DFT results

With PBEsol+DMFT, we obtain for a neutral manganese vacancy in MnRu2As in P4/mmm, No. 123 (32-atom cell) a largest persistent d-electron local moment in the paramagnet of 3.450 Bohr magnetons and a max. d-shell μ_inst of 3.640 Bohr magnetons.
Calculations on TiPt4Se10 in P-3m1, No. 164 with GFN1-xTB (tight binding) yield a near-Fermi-level density of states (DOS, window half-width ≈ 0.4 eV) of 0.631 states/eV per atom.